Calculated properties

1. Ge4 Se4 Sn3 Te3 (R3m), (0001) biaxial strain, ε = +2.4%: SevenNet-0 (machine-learned potential) strain energy 6.461 meV/atom, ⟨σ∥⟩ (tension positive) 1.509 GPa
2. ZrSi2O6 (C222), -2.4% biaxial strain in the (001) plane: SevenNet-0 (machine-learned potential) strain energy 5.984 meV/atom, ⟨σ∥⟩ (tension positive) -2.263 GPa
3. Cu2 Ga1 In1 O4 (P-3m1), ε_[0001] = +0.5%, uniaxial: MACE-MPA-0+D3(BJ) (machine-learned potential) strain energy 0.283 meV/atom, axial stress under uniaxial loading (tensile positive) 1.440 GPa
4. Ni5 Pd2 Pt1 Si8 (Pm), (100) biaxial strain, ε = -4.5%: PET-OMat-S (machine-learned potential) strain energy 34.99 meV/atom, ⟨σ∥⟩ (tension positive) -9.920 GPa
5. zinc-blende ZnS, ε_[110] = -0.5%, uniaxial: DFT-PBE strain energy 0.178 meV/atom, axial stress under uniaxial loading (tensile positive) -0.456 GPa
6. S2 Se1 Zn3 (P3m1), (0001) biaxial strain, ε = -3%: DFT-PBEsol strain energy 18.72 meV/atom, ⟨σ∥⟩ (tension positive) -4.834 GPa
7. Hf1 K2 Mg1 O4 (C2/m), ε_[001] = -1%, uniaxial: DFT-PBE strain energy 0.645 meV/atom, axial stress under uniaxial loading (tensile positive) -1.508 GPa
8. Co4GeSi3 (P21), +1% uniaxial strain along [001]: GFN1-xTB (tight binding) strain energy 0.658 meV/atom, axial stress under uniaxial loading (tensile positive) 1.786 GPa